First-principles data

## Ba3ZnN2O (No. 123)
LDA results
formation energy: -1.47 eV/atom

## CsRbSn2O3 (R-3m), at 1.5 GPa
r²SCAN results
change in volume: -5.570 %

## cesium calcium cadmium bromide Cs2CaCdBr6 (No. 225)
PBEsol results
remark: without LO-TO splitting
highest zone-center phonon: 204 cm-1

## B2 PdAl (Pm-3m)
LDA results
density of states within about 0.4 eV of the Fermi level: 0.309 states/eV per atom

## Ba3Mg3Sb2AsH3 (No. 146)
vdW-DF-C09 results
remark: doubtful
electron effective mass: 0.29 m_e

## hafnium tungsten carbide HfW2C3 (No. 164)
LAK results
volume: 11.1 Å³/atom

## Ca4AsSbO (No. 107)
r²SCAN results
lattice constant a: 4.593 Å
lattice constant c: 16.13 Å
density: 3.641 g/cm³
mean distance to the nearest neighbour: 2.621 Å

## HgZnSe2 (P63mc)
r²SCAN results
remark: without LO-TO splitting
highest zone-center phonon: 228 cm-1

## Rh-Zn compound Rh3Zn (No. 194)
PBEsol results
resistivity at 300 K: 35.4 μΩ cm

## W4TiN5 (P-6m2)
MACE-MPA-0 (machine-learned potential) results
remark: without LO-TO splitting
highest zone-center phonon: 559 cm-1

## MgPtTe (F-43m)
PET-MAD-S 1.6 (machine-learned potential) results
shear modulus (Hill average): 27.98 GPa
Young's modulus (Hill average): 76.17 GPa
elastic constant C11: 123.0 GPa
elastic constant C12: 75.70 GPa
elastic constant C44: 31.32 GPa
Poisson's ratio (Hill average): 0.361

## Ca-Y-Sn compound CaYSn2 (No. 123)
r²SCAN results
formation energy: -0.68 eV/atom